r2SCAN+rVV10 run on WIr2Te6 [#2] finished: energy above competing phases = 29 meV/atom
r2SCAN meta-GGA run on W5SrGe3 [#51] finished: energy above competing phases = 69 meV/atom, cohesive energy = 6.04 eV/atom, states at Fermi level = 0.33 per eV per atom
r2SCAN+rVV10 run on Sn3Se5 [#11] finished: energy above competing phases = 34 meV/atom, cohesive energy = 3.41 eV/atom
r2SCAN meta-GGA run on Y5N4 [#12] finished: energy above competing phases = 20 meV/atom, cohesive energy = 6.14 eV/atom, states at Fermi level = 0.22 per eV per atom
r2SCAN meta-GGA run on CsSeO2F [#62] finished: energy above competing phases = -39 meV/atom
r2SCAN meta-GGA run on V2Nb3Ge [#5] finished: energy above competing phases = 28 meV/atom, states at Fermi level = 0.86 per eV per atom
r2SCAN meta-GGA run on Ti6Co2AuC6 [Cmme] finished: energy above competing phases = 70 meV/atom, states at Fermi level = 0.31 per eV per atom
r2SCAN+rVV10 run on ZrSnSiO6 [C2/m] finished: energy above competing phases = 67 meV/atom, cohesive energy = 6.39 eV/atom
r2SCAN meta-GGA run on Lu3O4 [P-1] finished: energy above competing phases = 54 meV/atom, states at Fermi level = 0.01 per eV per atom
r2SCAN+rVV10 run on ordered Ag3AuTe1.5S0.5 [#44] (remark: with spin-orbit coupling) finished: energy above competing phases = 53 meV/atom
r2SCAN+U run on NiAu2ZrO4 [Pm] finished: energy above competing phases = 74 meV/atom
r2SCAN meta-GGA run on Sn2VO4 [P42/mbc] (remark: with spin-orbit coupling) finished: energy above competing phases = 52 meV/atom
r2SCAN+rVV10 run on SnIn2ZnO6 [#73] finished: energy above competing phases = 32 meV/atom, cohesive energy = 4.59 eV/atom
r2SCAN meta-GGA run on CdPo [Pnnm] finished: energy above competing phases = 34 meV/atom
r2SCAN meta-GGA run on Cu2W5V3 [#129] finished: energy above competing phases = 21 meV/atom
r2SCAN meta-GGA run on K5SiN3 [P21/m] finished: energy above competing phases = 22 meV/atom, cohesive energy = 3.00 eV/atom, states at Fermi level = 0.24 per eV per atom